crystal, system, method, remark, result
vapor-phase conversion of MoO(CH3)Cl3 and Al(CH3)3 into MoO(CH3)2Cl2 and Al(CH3)2Cl by exchange of ligands, -, ωB97M-V//ωB97X-D3(BJ), not checked against measurements, enthalpic barrier at 298 K from infinitely separated reactants along the singlet reaction path -29.7 kJ/mol
gas-phase reaction Rh(Me-amd)(CO)2 + O → Rh(CH3NC(CH2)NCH3)(CO)2 + OH, "Me-amd: N,N'-dimethylacetamidinate", r2SCAN-D4//ωB97X-D3(BJ), the same calculation in ωB97M-V missed its lab check on activation energies; the saddle lies below the separated products, 298 K activation enthalpy for the triplet channel measured from the separated-reactant asymptote -79.1 kJ/mol
the gas-phase protolysis Sn(OH)3Cl + H2O → Sn(OH)4 + HCl, -, CCSD(T)//ωB97X-D3(BJ), "the same calculation in ωB97M-V missed its lab check on activation energies; the saddle lies below the separated products; its basis overbinds saddles with such heavy atoms, so the barrier is probably too low", enthalpic barrier at 298 K from infinitely separated reactants along the singlet reaction path 37.0 kJ/mol
the gas-phase ligand exchange Mo(CH2CHCH2)Cp(CO)2 + SiCl4 → MoCpCl(CO)2 + SiCl3CH2CHCH2, -, PW6B95-D3(BJ)//ωB97X-D3(BJ), "not checked against measurements; part of the path wasn't followed, so the barrier may be higher", enthalpic barrier at 298 K from infinitely separated reactants along the singlet reaction path 162.1 kJ/mol
the gas-phase protolysis RhCl3 + H2O2 → Rh(OOH)Cl2 + HCl, -, PW6B95-D3(BJ)//ωB97X-D3(BJ), the same calculation in ωB97M-V missed its lab check on activation energies; the saddle lies below the separated products; a ground state's spin is unsure, enthalpic barrier at 298 K from infinitely separated reactants along the singlet reaction path -32.7 kJ/mol
gas-phase proton-transfer reaction SiH2I2 + CH3CH2OH → SiH2IOCH2CH3 + HI, -, PBE0-D3(BJ)//ωB97X-D3(BJ), the same calculation in ωB97M-V missed its lab check on activation energies, enthalpic barrier at 298 K from infinitely separated reactants along the singlet reaction path 14.6 kJ/mol
"Pt(CH3)2(CO)2 + H2O → PtH(CH3)2(OH)(CO)2 (gas phase, oxidative addition)", -, r2SCAN-D4//ωB97X-D3(BJ), the same calculation in ωB97M-V missed its lab check on activation energies, enthalpic barrier at 298 K from infinitely separated reactants along the singlet reaction path 251.0 kJ/mol
homogeneous gas reaction Hf(CH3O)4 + CH3 → Hf(CH3O)3(HCHO) + CH4 (abstraction route), -, PBE0-D3(BJ)//ωB97X-D3(BJ), the same calculation in ωB97M-V missed its lab check on activation energies, ΔH‡(298 K) relative to separated reactants on the doublet surface 24.0 kJ/mol
gas-phase proton-transfer reaction Ga(CH3)2I + HI → Ga(CH3)I2 + CH4, -, CCSD(T)//ωB97X-D3(BJ), "the same calculation in ωB97M-V missed its lab check on activation energies; its basis overbinds saddles with such heavy atoms, so the barrier is probably too low", enthalpic barrier at 298 K from infinitely separated reactants along the singlet reaction path 35.4 kJ/mol
vapor-phase conversion of NiCl2 and SiH2I2 into NiClI and SiH2ClI by exchange of ligands, -, r2SCAN-D4//ωB97X-D3(BJ), not checked against measurements, 298 K activation enthalpy for the triplet channel measured from the separated-reactant asymptote 0.5 kJ/mol
gas-phase proton-transfer reaction SiHI2NH2 + NH3 → SiI2(NH2)2 + H2, -, ωB97M-V//ωB97X-D3(BJ), this method missed its lab check on activation energies, enthalpic barrier at 298 K from infinitely separated reactants along the singlet reaction path 123.0 kJ/mol
the gas-phase oxidative addition Mo(EtCp)2 + CH3OH → MoH(CH3O)(EtCp)2, -, PBE0-D3(BJ)//ωB97X-D3(BJ), the same calculation in ωB97M-V missed its lab check on activation energies, enthalpic barrier at 298 K from infinitely separated reactants along the singlet reaction path 48.0 kJ/mol
"MoI4 + CH3OH → MoH(CH3O)I4 (gas phase, oxidative addition)", -, r2SCAN-D4//ωB97X-D3(BJ), the same calculation in ωB97M-V missed its lab check on activation energies; spin-contaminated, enthalpic barrier at 298 K from infinitely separated reactants along the singlet reaction path 153.2 kJ/mol
gas-phase protolysis TiCpCl3 + N2H4 → Ti(NH2NH)Cl3 + CpH, -, PW6B95-D3(BJ)//ωB97X-D3(BJ), the same calculation in ωB97M-V missed its lab check on activation energies, enthalpic barrier at 298 K from infinitely separated reactants along the singlet reaction path 92.8 kJ/mol
gas-phase proton-transfer reaction Zn(C2H5)(OH) + H2O → Zn(OH)2 + C2H6, -, ωB97M-V//ωB97X-D3(BJ), this method missed its lab check on activation energies, enthalpic barrier at 298 K from infinitely separated reactants along the singlet reaction path 85.0 kJ/mol
the gas-phase ligand exchange ZnCl2 + SiH2I2 → ZnClI + SiH2ClI, -, r2SCAN-D4//ωB97X-D3(BJ), not checked against measurements, enthalpic barrier at 298 K from infinitely separated reactants along the singlet reaction path 28.4 kJ/mol
gas-phase abstraction Rh(MeCp)(chd) + O → Rh(cyclo[CH2CHCHCHCHCH])(MeCp) + OH, "chd: 1,3-cyclohexadiene", PW6B95-D3(BJ)//ωB97X-D3(BJ), the same calculation in ωB97M-V missed its lab check on activation energies; the saddle lies below the separated products, 298 K activation enthalpy for the triplet channel measured from the separated-reactant asymptote -154.2 kJ/mol
gas-phase proton-transfer reaction Ti(OH)3I + H2O → Ti(OH)4 + HI, -, r2SCAN-D4//ωB97X-D3(BJ), the same calculation in ωB97M-V missed its lab check on activation energies; the saddle lies below the separated products, enthalpic barrier at 298 K from infinitely separated reactants along the singlet reaction path -1.6 kJ/mol
gas-phase reaction MoCp2 + Si(NH2)(OSiH3)3 → MoH(NHSi(OSiH3)3)Cp2, second reactant: a molecular model of an amino group on oxide; surface modeled: silicon oxynitride, PBE0-D3(BJ)//ωB97X-D3(BJ), not checked against measurements, 298 K activation enthalpy for the triplet channel measured from the separated-reactant asymptote 122.6 kJ/mol
reaction of Ni(tmeda)Cl2 with OH in the gas phase to form Ni(CH3N(CH2)CH2CH2N(CH3)CH3)Cl2 + H2O, tmeda: tetramethylethylenediamine, ωB97M-V//ωB97X-D3(BJ) (ωB97X-V for some structures), this method missed its lab check on activation energies; spin-contaminated, ΔH‡(298 K) relative to separated reactants on the doublet surface 35.3 kJ/mol
"CoH(PF3)3 + CH4 → CoH2(CH3)(PF3)3 (gas phase, oxidative addition)", -, PBE0-D3(BJ)//ωB97X-D3(BJ), the same calculation in ωB97M-V missed its lab check on activation energies, enthalpic barrier at 298 K from infinitely separated reactants along the singlet reaction path 35.5 kJ/mol
gas-phase proton-transfer reaction Al(CH3)3 + CH3CH2OH → Al(CH3CH2O)(CH3)2 + CH4, -, CCSD(T)//ωB97X-D3(BJ), the same calculation in ωB97M-V missed its lab check on activation energies, enthalpic barrier at 298 K from infinitely separated reactants along the singlet reaction path -21.6 kJ/mol
gas-phase proton-transfer reaction Ta(CH3O)3(NH2)2 + NH3 → Ta(CH3O)2(NH2)3 + CH3OH, -, PBE0-D3(BJ)//ωB97X-D3(BJ), the same calculation in ωB97M-V missed its lab check on activation energies; the saddle lies below the separated products, enthalpic barrier at 298 K from infinitely separated reactants along the singlet reaction path 30.5 kJ/mol
gas-phase addition MoOCl4 + SiH3N(CH3)2 → Mo(N(CH3)2)(SiH3O)Cl4, -, ωB97M-V//ωB97X-D3(BJ), not checked against measurements, enthalpic barrier at 298 K from infinitely separated reactants along the singlet reaction path 73.1 kJ/mol